Simulation summary

HSE06 ΔSCF on r2SCAN+rVV10 geometries gives a C atom (bonded to 3 H and C; C-C 1.53 Å; one of 3 alike) of intact adsorbed SiH3(NiPr2) on clean surface of InGaZnO4 in the amorphous phase (adsorbed at an areal density of 0.86/nm²) (remark: its lab check passed, but had no case like this; one small patch, and a learned potential made the glass; partly dissociated, with a bond stretched by over 18%; at best metastable, as a reacted form is lower; a bond of the surface opens) an E_B(C 1s) (adsorbate-free surface E_vac = 0, calibrated to one experimental line) of 291.11 eV.